* tetragonal Ba2 O6 Sn1 Ta1 [#123]: PW91 (remark: doubtful: it includes the strain energy of another functional's geometry) enthalpy of formation -2.6 eV per atom
* orthorhombic tridymite (SiO2) [#20]: PBE+D3 enthalpy of formation -2.7 eV per atom [experiment: SiO2 (c II, P3121): formation enthalpy = -910.7 kJ/mol (298.15 K, crystalline form stable below 848 K)]
* monoclinic Cd4 S1 Te7 Zn4 [#8]: DFT (PBE) enthalpy of formation -0.5 eV per atom
* monoclinic In8 S3 Se3 Te2 [#8]: PBEsol+D3(BJ) (remark: doubtful: it includes the strain energy of another functional's geometry) enthalpy of formation -0.4 eV per atom